Computed values

Crystal	Symmetry	Case	Functional	Remark	Result
intermetallic LaSc2Ni(110) surface	P4/mmm	film 4.6 angstroms in thickness	HSE06	doubtful: it includes the strain energy of another functional's geometry	surface formation energy 0.91 J m⁻²
Hf2TiMo3N6	P1	neutral Mo vacancy (site 3 of 3), 36-atom cell	PBEsol	-	density of electronic states g(E) within roughly 0.4 eV on either side of the Fermi level 0.323 states/eV per atom